DFT results

reaction Ru(dmbd)(CO)3* + O* → Ru(CH3C(CH)C(CH2)CH3)(CO)3* + OH* on Ru(0001) precovered with 5.0 O per nm², 1.59 nm² cell, dmbd: 2,3-dimethylbutadiene by r2SCAN+rVV10//rev-vdW-DF2 (remark: the same calculation in rev-vdW-DF2 missed its lab check on clean surfaces' barriers; the clean surface's cell may differ in width) => difference in gas-referenced transition-state energy between the covered and clean surfaces (covered − clean) 0.95 eV
reaction Rh(acac)(cod)* → Rh(cyclo[CH2CH2CHCHCH2CHCHCH])(acac)* + H* on Rh(111) precovered with 10.2 Si per nm², 1.57 nm² cell, acac: acetylacetonate, cod: 1,5-cyclooctadiene by rev-vdW-DF2 (remark: this method missed its lab check on clean surfaces' barriers; the barrier may be far too high, as the path may not begin at the reactant's lowest pose; the surface itself rearranges; only an estimate, as no saddle converged; it binds differently on the clean surface) => difference in gas-referenced transition-state energy between the covered and clean surfaces (covered − clean) -0.40 eV
CO2* → CO* + O* on Mo(110) precovered with 5.3 C/nm², surface cell area 1.12 nm² by RPBE//rev-vdW-DF2 (remark: the layer has a lower arrangement that the search missed; the surface itself rearranges) => difference in gas-referenced transition-state energy between the covered and clean surfaces (covered − clean) -0.48 eV
the reaction Ir(acac)3* → Ir(CH3C(O)CC(CH3)O)(acac)2* + H* on Ir(111) precovered with 3.7 NH per nm², 1.61 nm² cell, acac: acetylacetonate by r2SCAN+rVV10//rev-vdW-DF2 (remark: the same calculation in rev-vdW-DF2 missed its lab check on clean surfaces' barriers; the layer rearranges into a higher form than its reference, and a lower one may exist; the search may have missed a lower arrangement of the layer; it binds differently on the clean surface) => difference in gas-referenced transition-state energy between the covered and clean surfaces (covered − clean) 1.12 eV
the reaction Ni(PF3)4* → Ni(PF3)3* + PF3* on Al/Ni-terminated NiAl(110) precovered with 4.9 Al(CH3) per nm², 1.64 nm² cell by rev-vdW-DF2 (remark: this method missed its lab check on clean surfaces' barriers; only an estimate, as no saddle converged; the clean surface's cell may differ in width) => difference in gas-referenced transition-state energy between the covered and clean surfaces (covered − clean) -0.73 eV
reaction SiCl* → Cl* + Si* on Si-terminated tetragonal MoSi2(112) precovered with 4.8 Si per nm², surface cell area 1.24 nm² by RPBE//rev-vdW-DF2 (remark: the barrier may be far too high, as the path may not begin at the reactant's lowest pose; the surface itself rearranges; a lower path, on which other bonds change too, may exist; the clean surface's value is doubtful) => difference in gas-referenced transition-state energy between the covered and clean surfaces (covered − clean) 0.44 eV
the reaction Si2Cl6* → 2 SiCl3* on Ni/Si-terminated NiSi(111) precovered with 2.6 Si per nm², 1.16 nm² cell by rev-vdW-DF2 (remark: this method missed its lab check on clean surfaces' barriers; only an estimate, as no saddle converged; the clean surface's value is doubtful; it binds differently on the clean surface) => difference in gas-referenced transition-state energy between the covered and clean surfaces (covered − clean) 0.45 eV
reaction Cu(dmap)2* → Cu(CH3N(CH3)CH2CH(CH2)O)(dmap)* + H* on Al-terminated θ-CuAl2(001) precovered with 1.6 dmap per nm², 1.83 nm² cell, dmap: 1-dimethylamino-2-propoxide by r2SCAN+rVV10//rev-vdW-DF2 (remark: the same calculation in rev-vdW-DF2 missed its lab check on clean surfaces' barriers; the surface itself rearranges; the layer rearranges into a higher form than its reference, and a lower one may exist; a lower path, on which other bonds change too, may exist; it binds differently on the clean surface) => difference in gas-referenced transition-state energy between the covered and clean surfaces (covered − clean) 2.08 eV
the reaction ScCl* → Sc* + Cl* on Al/Sc-terminated Al3Sc(111) precovered with 12.1 N per nm², 1.16 nm² cell by RPBE//rev-vdW-DF2 (remark: the layer has a lower arrangement that the search missed; the barrier may be too high, as the path starts above the reactants' lowest state; the surface itself rearranges; the layer rearranges into a higher form than its reference, and a lower one may exist; may include a further rebuilding of the surface) => difference in gas-referenced transition-state energy between the covered and clean surfaces (covered − clean) -2.25 eV
reaction Co(CO)3(NO)* → Co(CO)3* + NO* on Co/Si-terminated CoSi(100) precovered with 6.8 Cl per nm², surface cell area 1.17 nm² by rev-vdW-DF2 (remark: this method missed its lab check on clean surfaces' barriers; the surface itself rearranges; the layer rearranges into a higher form than its reference, and a lower one may exist; the clean surface's value is doubtful) => difference in gas-referenced transition-state energy between the covered and clean surfaces (covered − clean) 2.17 eV